Task: estimate the r2SCAN+rVV10 result for the band of the antisymmetric C-H stretch of CH2 bonded to two C (mixed with the antisymmetric C-H stretch of CH2 bonded to C and Si; antisymmetric C-H stretch of CH3 bonded to C; one mode per cell) at the reacting site after the step O-H* + O-Si(nPr)Cl2* → (O)2Si(nPr)Cl* + HCl (earlier: Si(nPr)Cl3 binds at O-H and loses Cl as HCl) on SiO₂ (amorphous, surface OH: 4.1 nm⁻²) (1.5 nm² cell) (remark: one small patch, and a learned potential made the glass; the product may have lower forms).
Answer: mean length of the stretching bonds 1.095 Å, Cartesian force constant between the bond's two atoms (along the bond) 29.3 eV/Å² and share of the named motion in the band 59 %

Q: What does rev-vdW-DF2 give for the band of the Ge-Si stretch of SiH3 bonded to Ge (one mode per cell) at the reacting site after the step SiH4(g) → SiH3* + H* (at two bonded surface atoms (bare Ge and bare Ge)) on Si(110) surface with all other sites capped by H (1.3 nm² cell) (remark: the product may have lower forms)?
A: The mean length of the stretching bonds is 2.402 Å.